Calculated properties

A (10-10) film of Mg3Y3Zn2Al (about 13 Å thick (on the ordered crystal's own axes), with Gd for the outermost Y) was studied in GGA-PBEsol, where its mean distance to the closest neighbouring atom equals 2.865 angstrom, its thickness excluding van der Waals radii equals 14.67 angstrom and its first-neighbor distance from a substitutional site to the film's host atoms equals 2.940 angstrom. Within GGA-PBEsol, the (101) surface of MnAl [I41/amd] (6.6 Å film) is found to have a density of states N(E) averaged over approximately EF ± 0.2 eV of 0.852 states/eV per atom, a spin polarization around the Fermi energy of -25.95 % and a maximum local spin moment of 3.412 μ_B. Within GGA-PBEsol, the Ge_Sb defect (site 1 of 3) in Ba2AgZn3Sb4 [C222] (1 of 12 replaced) is found to have a substitutional energy of 0.1 eV. Within GGA-PBEsol, Fe3AlGe(10-11) surface [R-3m] (8.4 Å thick layer) is found to have a density of states N(E) averaged over approximately EF ± 0.2 eV of 0.769 states/eV per atom, a spin polarization around the Fermi energy of -25.06 % and a maximum local spin moment of 2.066 μ_B.